Calculated properties

## Fe atom at an interstitial site inside a suspended 2H-WSe2 monolayer
rev-vdW-DF2 results
remark: the same atoms are lower as another defect; not checked against measurements
formation enthalpy of the neutral defect with respect to bcc Fe: 3.55 eV